With r²SCAN, we obtain for Ge3N4 [I-43d] (remark: signs depend on the cell's orientation) an electro-optic coefficient r41 of -1.07 pm/V.

With r²SCAN, we obtain for tetragonal ScGe2TaO8 [I-4m2] (remark: signs depend on the cell's orientation) an electro-optic coefficient r51 of -2.22 pm/V and an electro-optic coefficient r13 of -1.05 pm/V.

Calculations on monoclinic ordered Sn0.75Ge0.25S [Pm] with r2SCAN and r2SCAN+rVV10 (remark: signs depend on the cell's orientation) yield an electro-optic coefficient r33 of -2.64 pm/V, an electro-optic coefficient r62 of -1.81 pm/V, an electro-optic coefficient r13 of -1.08 pm/V, an electro-optic coefficient r23 of -0.97 pm/V, an electro-optic coefficient r11 of 0.88 pm/V and an electro-optic coefficient r51 of -0.69 pm/V.

Calculations on LuCuS2 [P3m1] with r²SCAN (remark: signs depend on the cell's orientation) yield an electro-optic coefficient r33 of 3.21 pm/V, an electro-optic coefficient r22 of -1.36 pm/V, an electro-optic coefficient r51 of 0.31 pm/V and an electro-optic coefficient r13 of -0.13 pm/V.

With r²SCAN, we obtain for AsP2O7 [P1] (remark: signs depend on the cell's orientation) an electro-optic coefficient r32 of 1.22 pm/V, an electro-optic coefficient r41 of -0.72 pm/V, an electro-optic coefficient r63 of -0.68 pm/V, an electro-optic coefficient r52 of -0.37 pm/V, an electro-optic coefficient r22 of 0.34 pm/V and an electro-optic coefficient r12 of 0.07 pm/V.

Calculations on monoclinic TaLaN3 [Cm] with r²SCAN (remark: signs depend on the cell's orientation) yield an electro-optic coefficient r13 of 0.98 pm/V, an electro-optic coefficient r42 of -0.20 pm/V, an electro-optic coefficient r23 of 0.01 pm/V and an electro-optic coefficient r33 of 0.00 pm/V.

With r2SCAN and r2SCAN+rVV10, we obtain for tetragonal CaSr2BaSb2O [I4mm] (remark: signs depend on the cell's orientation) an electro-optic coefficient r33 of 3.26 pm/V, an electro-optic coefficient r13 of -2.52 pm/V and an electro-optic coefficient r51 of -2.38 pm/V.

Calculations on triclinic FeGe4P4 [P1] with r²SCAN (remark: signs depend on the cell's orientation) yield an electro-optic coefficient r22 of 2.47 pm/V, an electro-optic coefficient r11 of 1.46 pm/V, an electro-optic coefficient r33 of 1.03 pm/V, an electro-optic coefficient r12 of 1.01 pm/V, an electro-optic coefficient r32 of 0.91 pm/V and an electro-optic coefficient r61 of 0.82 pm/V.

Calculations on rhombohedral GaScZn3O6 [R3m] with r²SCAN (remark: signs depend on the cell's orientation) yield an electro-optic coefficient r51 of -0.46 pm/V, an electro-optic coefficient r13 of -0.45 pm/V, an electro-optic coefficient r33 of -0.22 pm/V and an electro-optic coefficient r22 of -0.20 pm/V.

Calculations on monoclinic W2BaTeO9 [P2_1] with r²SCAN (remark: signs depend on the cell's orientation) yield an electro-optic coefficient r12 of 3.63 pm/V, an electro-optic coefficient r32 of 3.47 pm/V, an electro-optic coefficient r22 of 2.57 pm/V, an electro-optic coefficient r52 of -2.28 pm/V, an electro-optic coefficient r41 of -1.47 pm/V and an electro-optic coefficient r43 of 1.20 pm/V.

Calculations on hexagonal La3TeO9B [P6_3] with r²SCAN (remark: signs depend on the cell's orientation) yield an electro-optic coefficient r13 of -0.64 pm/V, an electro-optic coefficient r51 of -0.56 pm/V, an electro-optic coefficient r41 of 0.23 pm/V and an electro-optic coefficient r33 of -0.22 pm/V.

With r2SCAN and r2SCAN+rVV10, we obtain for tetragonal ordered Mg0.6Hg0.4Se [I-4m2] (remark: signs depend on the cell's orientation) an electro-optic coefficient r51 of 7.19 pm/V and an electro-optic coefficient r13 of 5.25 pm/V.

Calculations on triclinic GaPSeS3 [P1] with r²SCAN (remark: signs depend on the cell's orientation) yield an electro-optic coefficient r52 of 4.14 pm/V, an electro-optic coefficient r41 of 3.99 pm/V, an electro-optic coefficient r63 of 3.70 pm/V, an electro-optic coefficient r23 of -1.81 pm/V, an electro-optic coefficient r51 of 1.62 pm/V and an electro-optic coefficient r13 of 1.60 pm/V.

With r2SCAN and r2SCAN+rVV10, we obtain for cubic AuSrBaAs [F-43m] (remark: signs depend on the cell's orientation) an electro-optic coefficient r41 of 1.68 pm/V.

With r²SCAN, we obtain for ZnTi(SO4)3 [R3c] (remark: signs depend on the cell's orientation) an electro-optic coefficient r13 of -5.39 pm/V, an electro-optic coefficient r33 of 4.10 pm/V, an electro-optic coefficient r22 of -3.46 pm/V and an electro-optic coefficient r51 of -2.18 pm/V.

With r²SCAN, we obtain for Sn2B2O5 [P1] (remark: signs depend on the cell's orientation) an electro-optic coefficient r41 of 0.47 pm/V, an electro-optic coefficient r42 of -0.46 pm/V, an electro-optic coefficient r63 of 0.37 pm/V, an electro-optic coefficient r33 of 0.33 pm/V, an electro-optic coefficient r43 of 0.31 pm/V and an electro-optic coefficient r62 of -0.19 pm/V.